Simulation summary

CsLiAs2O6 (P1), wavelength: 1064 | crystal optics for second-harmonic generation (r²SCAN's bands, shifted to HSE06's gap) | walk-off angle ρ for the best phase-matched direction at 1064 nm 1.3 ° | refractive-index anisotropy at 1064 nm 0.074 | shortest wavelength generated by phase-matched frequency doubling 269 nm